Simulation summary

amorphous In-Ga-O with In:Ga = 3:1, O atom (bonded to 2 In and 2 Ga; 2.84 Å from the defect) at interstitial H (charge -1; as H on metal; nearest metals Ga at 1.6 Å, Ga at 2.9 Å, In at 2.9 Å, In at 3.0 Å and Ga at 3.2 Å) by r2SCAN meta-GGA (remark: not checked against measurements; a learned potential made the glass; usually not the lowest form at this charge; without the cell's charged background, about 0.2 eV higher per unit of positive charge; with the core hole its sign may differ) → initial-state ΔBE(O 1s) vs. the O mean in the defect-free film 0.22 eV, ΔEB(O 1s, initial state) with respect to the same site in the defect-free cell -0.17 eV